Calculations on a Mg interstitial (Mg(i)) in rutile SnO2 (P4_2/mnm) (charge state +2) with r2SCAN meta-GGA yield a shortest Mg–O distance around Mg (×2) of 1.90 Å, a longitudinal force constant ΦL(Mg–O) for the 2 O atoms nearest to Mg of 10.3 eV/Å², a Mg–O distance (3rd to 6th nearest O atoms) of 2.12 Å and a k_stretch(Mg–O) for the 3rd–6th nearest O of 1.1 eV/Å².